Simulation summary

monoclinic Ca2PdZn2 (C2/c)
functional: r2SCAN meta-GGA
hyperbolic bandwidth: 0.00 eV
mean interband ε″ (800–2500 nm): 47

orthorhombic CaBi2TeO8 (Cmmm)
functional: r2SCAN meta-GGA
hyperbolic bandwidth: 0.49 eV
mean interband ε″ (800–2500 nm): 4.8

tetragonal CuAuZn2 (I4/mmm)
functional: r2SCAN meta-GGA
hyperbolic bandwidth: 0.00 eV
mean interband ε″ (800–2500 nm): 16

Sr2Pt4GaGe3 (P-4m2)
functional: r2SCAN meta-GGA
hyperbolic bandwidth: 0.00 eV
mean interband ε″ (800–2500 nm): 37

tetragonal La2AgO2 (I4/mmm)
functional: r2SCAN meta-GGA
hyperbolic bandwidth: 1.16 eV
mean interband ε″ (800–2500 nm): 3.0

monoclinic Ni3PtTe8 (C2/m)
functional: r2SCAN+rVV10
hyperbolic bandwidth: 0.00 eV
mean interband ε″ (800–2500 nm): 42

orthorhombic Y3Au2Ga3 (Cmcm)
functional: r2SCAN meta-GGA
hyperbolic bandwidth: 0.00 eV
mean interband ε″ (800–2500 nm): 37

orthorhombic LaAu2Al (Pnma)
functional: r2SCAN meta-GGA
hyperbolic bandwidth: 0.00 eV
mean interband ε″ (800–2500 nm): 43

orthorhombic BaAu5Ga3 (Cmcm)
functional: r2SCAN meta-GGA
hyperbolic bandwidth: 0.00 eV
mean interband ε″ (800–2500 nm): 48

monoclinic ScPt5 (C2/m)
functional: r2SCAN meta-GGA
hyperbolic bandwidth: 0.00 eV
mean interband ε″ (800–2500 nm): 53

orthorhombic Ca6Ag5 (Immm)
functional: r2SCAN meta-GGA
hyperbolic bandwidth: 0.00 eV
mean interband ε″ (800–2500 nm): 27

orthorhombic PdCuZn3 (Pnma)
functional: r2SCAN meta-GGA
hyperbolic bandwidth: 0.00 eV
mean interband ε″ (800–2500 nm): 25